compound  system  theory  remark  lower bound on log10(r_uptake on Cu(111) / r_uptake on SiO2) at 150 °C  lower bound on log10(r_uptake on Cu(111) / r_uptake on SiO2) at 250 °C  upper limit of log10(R_Cu(111)/R_SiO2) for uptake at 150 °C  upper limit of log10(R_Cu(111)/R_SiO2) for uptake at 250 °C
bare Cu(111) as against amorphous SiO2 with 4.1 × 10¹⁴ OH/cm²  initial uptake of triethylaluminium after the inhibitor (dimethylamino)trimethylsilane (100 Pa; a full layer wherever it stays), precursor pressure of 10 Pa  transition-state theory on optB88-vdW//r2SCAN+rVV10 (no better than guessing on published processes)  r2SCAN+rVV10 missed its lab check on sticking probabilities; first steps on ideal surfaces, not a film's selectivity; one patch of a glass that a learned potential made; the limits are for a further step that takes 1 s or no time; the slab has a lower form; this approach missed its lab check on selectivity; uptake on Cu(111) may be too high; uptake on SiO2 may be too high  16.3  13.7  18.2  16.2